{"formula": "a-In-Zn-O (cation ratio In:Zn = 1:2)", "case": "O atom (bonded to 1 In and 3 Zn; 3.67 Å from the defect) at an O vacancy (charge +2; the missing O was bonded to 3 In and 2 Zn; nearest metals Zn at 2.2 Å, In at 2.4 Å, In at 2.4 Å, Zn at 2.4 Å and In at 2.6 Å)", "xc": "HSE06 on r2SCAN geometries", "remark": "such values missed their lab check; a learned potential made the glass", "quadrupole coupling C_Q of ¹⁷O [MHz]": 2.30}
{"formula": "neutral Ga atom interacting with a neutral Bi atom in vacuum", "case": "lowest-energy electronic solution found, vs. two non-interacting atoms", "xc": "scalar-relativistic LDA", "remark": "not checked against measurements", "interaction energy (0.8 Å apart) [eV]": 564.3, "interaction energy (0.9 Å apart) [eV]": 344.3, "interaction energy (1 Å apart) [eV]": 211.2}
{"formula": "vapor-phase elimination of atomic Br from CHBrI to give CHI", "xc": "r2SCAN-D4//ωB97X-D3(BJ)", "remark": "not checked against measurements; a ground state's spin is unsure", "bond dissociation energy at 0 K [eV]": 3.36}
{"formula": "wurtzite GaN", "sg": "P63mc", "case": "interstitial Ti, charge +1, spin 3/2, about C3v symmetry, nucleus: Ga with 4 N at 1.94 to 1.95 Å, 5.63 Å from the atom with the most spin, mean of 3 alike", "xc": "r2SCAN on HSE06 geometries", "remark": "the ground state is unsure; the isotropic part lacks core polarization; in a test radical the isotropic part was over 25% off the all-electron value", "isotropic ⁶⁹Ga hyperfine coupling a [MHz]": 7.95, "axial ⁶⁹Ga hyperfine coupling b (A∥ = a + 2b) [MHz]": 0.15}